DFT results

## MnFeCo6 (space group Amm2)
r²SCAN results
density: 8.49 g/cm³
energy above competing phases: 10 meV/atom
cohesive energy: 4.64 eV/atom
states at Fermi level: 0.70 per eV per atom

## MgSiSbP (space group I212121)
r²SCAN results
density: 3.40 g/cm³
energy above competing phases: 121 meV/atom
cohesive energy: 3.35 eV/atom

## Ag2HgGeTe2S2 (space group C2)
r²SCAN results
density: 6.19 g/cm³
energy above competing phases: 44 meV/atom
cohesive energy: 2.76 eV/atom

## margarosanite (Ca2PbSi3O9)
r²SCAN results
density: 4.35 g/cm³
energy above competing phases: -4 meV/atom
cohesive energy: 6.08 eV/atom
expt.: density = 4.31 g/cm³ (margarosanite)

## BaCuGe (space group P-6m2)
r²SCAN results
density: 5.83 g/cm³
energy above competing phases: 67 meV/atom
cohesive energy: 3.68 eV/atom
states at Fermi level: 0.70 per eV per atom

## InTeCl (space group P2_1/c)
r2SCAN+rVV10 results
density: 4.98 g/cm³
energy above competing phases: 1 meV/atom
cohesive energy: 3.04 eV/atom

## LaZnPO (space group P4/nmm)
r²SCAN results
density: 5.75 g/cm³
energy above competing phases: -111 meV/atom
cohesive energy: 5.00 eV/atom

## Ba3Zn4 (space group Cmcm)
r²SCAN results
density: 5.17 g/cm³
energy above competing phases: 36 meV/atom
cohesive energy: 1.89 eV/atom
states at Fermi level: 0.70 per eV per atom

## Mg4TeSe3 (space group Pmn21)
r²SCAN results
density: 3.42 g/cm³
energy above competing phases: 8 meV/atom
cohesive energy: 3.45 eV/atom

## NaPb4S5 (space group I4/m)
r2SCAN+rVV10 results
density: 6.78 g/cm³
energy above competing phases: 11 meV/atom
cohesive energy: 3.61 eV/atom
states at Fermi level: 0.36 per eV per atom

## Y5Ge2O12 (space group C2/m)
r²SCAN results
density: 5.38 g/cm³
energy above competing phases: 36 meV/atom
cohesive energy: 6.44 eV/atom
states at Fermi level: 0.44 per eV per atom

## MnPtAl (space group P6_3/mmc)
r²SCAN results
density: 10.30 g/cm³
energy above competing phases: -14 meV/atom
cohesive energy: 5.00 eV/atom
states at Fermi level: 0.31 per eV per atom